First-principles data

[HISS] WCoFe6 in Fmmm: density of states within about 0.2 eV of the Fermi level = 0.428 states/eV per atom, spin polarisation near the Fermi level = -4.25 %, largest spin moment on one atom = 3.033 μB
[HSE06] CoGaAl2 in Cmcm: density of states within about 0.2 eV of the Fermi level = 0.231 states/eV per atom, shear modulus (Hill average) = 55.20 GPa, Young's modulus (Hill average) = 143.0 GPa, Poisson's ratio (Hill average) = 0.295, longitudinal speed of sound in a polycrystal = 5.892 km/s, transverse speed of sound in a polycrystal = 3.178 km/s
[r2SCAN] SrFeSn3 in I4mm: density of states within about 0.2 eV of the Fermi level = 0.587 states/eV per atom, spin polarisation near the Fermi level = -41.75 %, largest spin moment on one atom = 2.379 μB
[LAK] Fe4Ir2GaGe in P-4m2: density of states within about 0.2 eV of the Fermi level = 0.539 states/eV per atom, spin polarisation near the Fermi level = -39.48 %, largest spin moment on one atom = 3.050 μB
[LDA] YScSe in P4/nmm: density of states within about 0.2 eV of the Fermi level = 0.857 states/eV per atom
[LDA] Co2PtAl3 in P3m1: density of states within about 0.2 eV of the Fermi level = 0.799 states/eV per atom, spin polarisation near the Fermi level = -45.54 %, largest spin moment on one atom = 1.757 μB, magnetocrystalline anisotropy (positive for an easy axis) = 0.042 meV/atom, magnetocrystalline anisotropy per volume (positive for an easy axis) = 0.495 MJ/m³, orbital moment of the most magnetic element = 0.104 μB
[PBEsol] WOs2Ni in P4/mmm: density of states within about 0.2 eV of the Fermi level = 0.475 states/eV per atom, mean Fermi velocity = 5.574 10⁵ m/s, shear modulus (Hill average) = 186.5 GPa, Young's modulus (Hill average) = 475.9 GPa, elastic constant C11 = 557.4 GPa, elastic constant C12 = 220.1 GPa
[r2SCAN] HgCoS2 in P63/mmc: density of states within about 0.2 eV of the Fermi level = 0.555 states/eV per atom
[PBEsol] Co2NiGa in P4/mmm, same cell size and shape as Pt2NiGa: density of states within about 0.2 eV of the Fermi level = 1.675 states/eV per atom, mean Fermi velocity = 1.365 10⁵ m/s, spin polarisation near the Fermi level = -84.26 %, elastic constant C11 = 85.99 GPa, elastic constant C12 = 34.65 GPa, elastic constant C13 = 64.45 GPa
[MS1] Nb3SiC in Cmcm: density of states within about 0.2 eV of the Fermi level = 0.450 states/eV per atom
[r2SCAN] CaIr2In2 in I4/mmm, started as Fmmm: density of states within about 0.2 eV of the Fermi level = 0.408 states/eV per atom
[PBEsol] Y6Ga2CN in P4/mmm: density of states within about 0.2 eV of the Fermi level = 0.307 states/eV per atom
[r2SCAN] alpha-MoB2 in P6/mmm: density of states within about 0.2 eV of the Fermi level = 0.475 states/eV per atom, mean Fermi velocity = 6.722 10⁵ m/s, shear modulus (Hill average) = 172.5 GPa, Young's modulus (Hill average) = 437.3 GPa, elastic constant C11 = 622.1 GPa, elastic constant C12 = 130.2 GPa; vs lab value: MoB2 (phase not stated): Young's modulus = 569 GPa
[r2SCAN] Cd5Se3Te2 in R-3m: density of states within about 0.2 eV of the Fermi level = 0.198 states/eV per atom
[r2SCAN] AgHgF5 in C2/m, same cell size and shape as CuHgF5: density of states within about 0.2 eV of the Fermi level = 0.542 states/eV per atom
[vdW-DF-cx] Hf3Se4Te2 in C2/m, at 1.5 GPa: density of states within about 0.2 eV of the Fermi level = 0.117 states/eV per atom
[PBEsol] gamma-Nb4N3, ε_[110] = +1.5%, uniaxial: density of states within about 0.2 eV of the Fermi level = 0.411 states/eV per atom, energy relative to the unstrained cell = 2.779 meV/atom, uniaxial stress, positive in tension = 5.330 GPa
[mBEEF] BiSbAs2 in R3m: density of states within about 0.2 eV of the Fermi level = 0.160 states/eV per atom, mean Fermi velocity = 5.100 10⁵ m/s
[r2SCAN] Pd7Au in Fm-3m: density of states within about 0.2 eV of the Fermi level = 1.778 states/eV per atom, shear modulus (Hill average) = 36.64 GPa, Young's modulus (Hill average) = 103.0 GPa, elastic constant C11 = 201.1 GPa, elastic constant C12 = 170.2 GPa, elastic constant C44 = 64.53 GPa
[r2SCAN] Ta2Se3 in P21/m, ε_[100] = +1.5%, uniaxial: density of states within about 0.2 eV of the Fermi level = 0.391 states/eV per atom
[AM05] VC in Cmcm: density of states within about 0.2 eV of the Fermi level = 0.515 states/eV per atom, mean Fermi velocity = 4.623 10⁵ m/s
[WC] CaNi3Si2 in P6/mmm, +2% (10-10) biaxial strain: density of states within about 0.2 eV of the Fermi level = 0.635 states/eV per atom
[PBEsol] Pd3In in Pm-3m: density of states within about 0.2 eV of the Fermi level = 0.829 states/eV per atom, mean Fermi velocity = 3.512 10⁵ m/s
[rev-vdW-DF2] Zr2Ti2C3N in R-3m: density of states within about 0.2 eV of the Fermi level = 0.252 states/eV per atom